Calculated properties

interstitial H atom near the interface of Al$_2$O$_3$ with Al$_{0.25}$Ga$_{0.75}$N(0001), a-Al$_2$O$_3$ on N-face Al$_{0.25}$Ga$_{0.75}$N(000$\bar{1}$), interface 2, 2.1 Å into the a-Al$_2$O$_3$, 1 O neighbours for q = +1, 2 Al for q = -1 by TASK (remark: one site in one model; its depth differs with its charge; the same calculation in HSE06 missed its lab check) => Fermi level position above the Al$_{0.25}$Ga$_{0.75}$N VBM where the stable charge state changes between +1 and -1 2.26 eV
V_N carrying 2 extra H atoms near the Si$_3$N$_4$ interface with the polar faces of Al$_{0.25}$Ga$_{0.75}$N, a-Si$_3$N$_4$, 1.2 Å from interface 1 on metal-polar Al$_{0.25}$Ga$_{0.75}$N(0001) by HSE06 (remark: one site in one model; one charge is only metastable; this method missed its lab check) => Fermi level position above the Al$_{0.25}$Ga$_{0.75}$N VBM where the stable charge state changes between +1 and 0 3.97 eV